Ba3Ti4Nb4O21 (barium titanium niobium oxide) in C2/c, monoclinic was studied in r²SCAN shifted to the HSE06 gap, where its n(0) equals 2.23, its high-frequency dielectric constant equals 4.96, its refractive index n (λ = 589 nm) equals 2.31, its optical anisotropy Δn in the long-wavelength limit equals 0.024, its birefringence Δn at 589 nm equals 0.025 and its Abbe value equals 20. PtAu2F8 (platinum gold fluoride) in P-1, triclinic was studied in r²SCAN+rVV10 shifted to the HSE06 gap, where its n(0) equals 2.34, its high-frequency dielectric constant equals 5.47, its refractive index n (λ = 589 nm) equals 1.99, its optical anisotropy Δn in the long-wavelength limit equals 0.818, its birefringence Δn at 589 nm equals 1.601 and its direct absorption edge (α = 1 μm⁻¹) equals 1.42 eV. CsNdSnS4 (cesium neodymium tin sulfide) in P2_1/m, monoclinic was studied in r²SCAN+rVV10 shifted to the HSE06 gap, where its n(0) equals 2.20, its high-frequency dielectric constant equals 4.84, its refractive index n (λ = 589 nm) equals 2.30, its optical anisotropy Δn in the long-wavelength limit equals 0.091, its birefringence Δn at 589 nm equals 0.115 and its Abbe value equals 16. Within r²SCAN+rVV10 shifted to the HSE06 gap, C5H7N3S in P2_1/c, monoclinic is found to have a n(0) of 1.79, a high-frequency dielectric constant of 3.19, a refractive index n (λ = 589 nm) of 1.83, an optical anisotropy Δn in the long-wavelength limit of 0.370, a birefringence Δn at 589 nm of 0.410 and an Abbe value of 28. Within r²SCAN shifted to the HSE06 gap, Cs3Cu2O4 (cesium copper oxide) in Cmcm, orthorhombic is found to have a n(0) of 1.99, a high-frequency dielectric constant of 3.96, a refractive index n (λ = 589 nm) of 2.19, an optical anisotropy Δn in the long-wavelength limit of 0.367, a birefringence Δn at 589 nm of 0.753 and a direct absorption edge (α = 1 μm⁻¹) of 2.23 eV. CsKHfO3 (cesium potassium hafnium oxide) in Cmcm, orthorhombic was studied in r²SCAN shifted to the HSE06 gap, where its n(0) equals 1.76, its high-frequency dielectric constant equals 3.11, its refractive index n (λ = 589 nm) equals 1.79, its optical anisotropy Δn in the long-wavelength limit equals 0.059, its birefringence Δn at 589 nm equals 0.063 and its Abbe value equals 44. I6Li2Se in R-3, rhombohedral was studied in r²SCAN+rVV10 shifted to the HSE06 gap, where its n(0) equals 2.87, its high-frequency dielectric constant equals 8.22, its refractive index n (λ = 589 nm) equals 3.68, its optical anisotropy Δn in the long-wavelength limit equals 0.024, its birefringence Δn at 589 nm equals 0.095 and its direct absorption edge (α = 1 μm⁻¹) equals 2.32 eV. Li2LaNpTe4 (lithium lanthanum neptunium telluride) in P2/m, monoclinic was studied in r²SCAN+rVV10 shifted to the HSE06 gap, where its n(0) equals 2.78, its high-frequency dielectric constant equals 7.72, its refractive index n (λ = 589 nm) equals 3.30, its optical anisotropy Δn in the long-wavelength limit equals 0.194, its birefringence Δn at 589 nm equals 0.505 and its direct absorption edge (α = 1 μm⁻¹) equals 1.84 eV.